crystal	symmetry	theory	result
AgSnIrS3	Cmcm	r2SCAN	C44 28.9 GPa; C55 37.1 GPa; C66 21.5 GPa
KNa2NiO2	P2_1/c	r2SCAN	C46 -11.4 GPa
C26H29HgNO3	P1	r2SCAN+rVV10	C44 5.1 GPa; C55 6.2 GPa; C66 9.5 GPa; C14 1.3 GPa; C15 0.8 GPa; C16 2.0 GPa
Zr4CuZn	P4/mmm	r2SCAN	C11 167 GPa; C12 68.8 GPa; C13 92.9 GPa; C33 133 GPa; C44 66.5 GPa; C66 33.6 GPa
HfTiMoNi	P4mm	r2SCAN	C11 251 GPa; C12 145 GPa; C13 104 GPa; C33 271 GPa; C44 43.0 GPa; C66 49.6 GPa
RbScO2	P6_3/mmc	r2SCAN	C11 227 GPa; C12 69.0 GPa; C13 38.6 GPa; C33 215 GPa; C44 41.0 GPa
Sr2GaSiP	P2_1/m	r2SCAN+rVV10	C11 66.1 GPa; C12 20.0 GPa; C13 27.5 GPa; C22 113 GPa; C23 20.6 GPa; C33 66.3 GPa
Ba6Bi2AsN	P2_1/c	r2SCAN+rVV10	C46 2.2 GPa
Na2Se2O7	P-1	r2SCAN	C11 43.4 GPa; C12 19.6 GPa; C13 18.7 GPa; C22 72.7 GPa; C23 12.6 GPa; C33 58.3 GPa
SrBi6V4O20	P-1	r2SCAN	C45 7.9 GPa; C46 3.5 GPa; C56 6.8 GPa
ScPdPt6	P4/mmm	r2SCAN	C11 314 GPa; C12 200 GPa; C13 184 GPa; C33 322 GPa; C44 91.5 GPa; C66 121 GPa
Ti3Cu3O	Fd-3m	r2SCAN	C11 296 GPa; C12 103 GPa; C44 74.0 GPa
ordered ScSb0.2As0.8	I4/m	r2SCAN	C16 17.4 GPa
VMnCAs	P-3m1	r2SCAN	C11 267 GPa; C12 91.8 GPa; C13 105 GPa; C33 246 GPa; C44 126 GPa; C14 -6.1 GPa
CrRuAs2	Pmn2_1	r2SCAN	C44 104 GPa; C55 60.5 GPa; C66 106 GPa
C4H8N10O2	P-1	r2SCAN+rVV10	C44 25.1 GPa; C55 31.8 GPa; C66 18.8 GPa; C14 -16.5 GPa; C15 -16.7 GPa; C16 9.3 GPa
GaSe2	P1	r2SCAN+rVV10	C11 90.6 GPa; C12 8.2 GPa; C13 18.1 GPa; C22 53.3 GPa; C23 16.6 GPa; C33 55.2 GPa
Bi4Sb2S9	C2/c	r2SCAN+rVV10	C11 39.8 GPa; C12 17.9 GPa; C13 23.4 GPa; C22 31.4 GPa; C23 22.5 GPa; C33 31.7 GPa
C8H9NOS	P-1	r2SCAN+rVV10	C45 1.5 GPa; C46 -0.7 GPa; C56 0.3 GPa
TlErP2Se6	P2_1	r2SCAN+rVV10	C44 21.6 GPa; C55 12.7 GPa; C66 19.9 GPa; C15 0.3 GPa; C25 2.4 GPa; C35 3.5 GPa
C24H30B2N2O2	P-1	r2SCAN+rVV10	C44 5.8 GPa; C55 8.5 GPa; C66 7.4 GPa; C14 1.6 GPa; C15 -4.4 GPa; C16 0.0 GPa
C26H36Cd2N2S6	P-1	r2SCAN+rVV10	C24 -0.1 GPa; C25 -0.4 GPa; C26 2.5 GPa; C34 -4.2 GPa; C35 -2.8 GPa; C36 3.4 GPa
InF2	C2/c	r2SCAN	C11 57.0 GPa; C12 14.8 GPa; C13 18.3 GPa; C22 43.4 GPa; C23 21.2 GPa; C33 43.7 GPa
telluronevskite (Bi3TeSe2)	-	r2SCAN+rVV10	C11 79.3 GPa; C12 23.5 GPa; C13 23.4 GPa; C33 33.3 GPa; C44 21.2 GPa; C14 11.6 GPa